First-principles data

Crystal	Symmetry	System	Method	Remark	Result
bixbyite In₂O₃	-	v_In center, charge -2, spin 1/2, on the In site with 6 O at a mean 2.19 Å, about C1 symmetry, nucleus: In with 6 O at 2.07 to 2.28 Å, 2.28 Å from the atom with the most spin	PBEsol on HSE06 geometries	this charge is never the stable one	¹¹⁵In nuclear quadrupole coupling constant -108 MHz; integrated spin magnetization in the atom's Voronoi volume -0.005 electrons
InGaZnO4	P2/m	Cr on Ga's site, Ga and Zn ordered in rows, charge +1, spin 1, about Cs symmetry, nucleus: In with 6 O at 2.14 to 2.23 Å, 3.61 Å from the atom with the most spin, mean of 2 alike	DD-PBE0 on HSE06 geometries	the sign means little, as η is near 1	¹¹⁵In nuclear quadrupole coupling constant 150 MHz